First-principles data

Q: What does BEEF-vdW give for bismuth phosphide [P2_1/m, #11] (at a pressure of 0.5 GPa)?
A: The N(E) within ~0.2 eV of EF is 0.367 states/eV per atom and the mean Fermi velocity ⟨vF⟩ is 8.706 10⁵ m/s.

Task: estimate the r2SCAN meta-GGA result for LaZrPd6 [P4/mmm, #123] (uniaxial ε_[100] = +1.5%, ε⊥ = 0).
Answer: N(E) within ~0.2 eV of EF 0.184 states/eV per atom, energy difference ΔE with respect to the unstrained lattice 2.665 meV per atom and applied uniaxial stress (σ > 0 for tension) 3.264 GPa

Task: estimate the DFT (PBEsol) result for YSn2 [Cmcm, #63] (biaxially strained by +2.4% in the (001) plane).
Answer: N(E) within ~0.2 eV of EF 0.472 states/eV per atom, energy difference ΔE with respect to the unstrained lattice 9.505 meV per atom and mean in-plane stress σ∥ (positive = tensile) 2.405 GPa

Q: What does DFT (PBEsol) give for VRu2WN4 [P3m1, #156]?
A: The N(E) within ~0.2 eV of EF is 0.695 states/eV per atom.

Task: estimate the MS-B86bl result for TiMo2Al2 [P4/mbm, #127].
Answer: N(E) within ~0.2 eV of EF 0.349 states/eV per atom

Task: estimate the r2SCAN meta-GGA result for Au2SnSb [P4/mmm, #123] (+0.8% uniaxial strain parallel to [110]).
Answer: N(E) within ~0.2 eV of EF 0.429 states/eV per atom, mean Fermi velocity ⟨vF⟩ 11.79 10⁵ m/s, energy difference ΔE with respect to the unstrained lattice 0.782 meV per atom and applied uniaxial stress (σ > 0 for tension) 1.240 GPa

Task: estimate the r2SCAN meta-GGA result for TiNi2Sb [Fm-3m, #225].
Answer: N(E) within ~0.2 eV of EF 0.451 states/eV per atom and mean Fermi velocity ⟨vF⟩ 4.571 10⁵ m/s

Task: estimate the DFT-LDA result for LaAu [P6_3/mmc, #194] (remark: doubtful: it relaxed to a cell whose proportions differ from the given one's by over 8%).
Answer: N(E) within ~0.2 eV of EF 1.015 states/eV per atom and mean Fermi velocity ⟨vF⟩ 2.533 10⁵ m/s